Computed values

Within DFT-HSE06, BeGeAs₂ (Pmc2₁) is found to have a calculated E_g of 0.65 eV.